Compound	Space group	System	Method	Energy relative to the unstrained cell [meV/atom]	Mean in-plane stress, positive in tension [GPa]
Ge5Si	I-4m2	(001)-plane biaxial strain: +1.6%	SOGGA	4.373	2.049